Calculated properties

F on O's site in amorphous InGaZnO4, at an O site originally bonded to Ga at 1.83 Å, Zn at 1.93 Å, Zn at 1.96 Å by HSE06 (remark: a learned potential made the glass; not checked against measurements; one site in one model) => reaction energy for filling the oxygen vacancy with ½F2 (charge state 0 → +1, Fermi level at the CBM, negative if favorable) -4.27 eV, reaction energy for filling the oxygen vacancy with ½F2 (charge state +2 → +1, Fermi level at the CBM, negative if favorable) -3.66 eV